[TM] W3HfSe5Te3 (P3m1, #156) (remark: doubtful: it includes the strain energy of another functional's geometry): enthalpy of formation = -0.3 eV/atom
[SCAN+rVV10] ScRbSSe (R3m, #160): enthalpy of formation = -1.9 eV/atom